one Pt atom on a substrate-free 1T-PtS2 single layer with an isolated S vacancy in the upper atomic plane of S by HSE06+rVV10 on r2SCAN+rVV10 geometries (remark: not checked against measurements) → ΔE‡ for downward passage through the sheet, relative to the landing site on the upper face 3.98 eV, out-of-plane diffusion barrier across the sheet from the bottom side, from the landing site 1.92 eV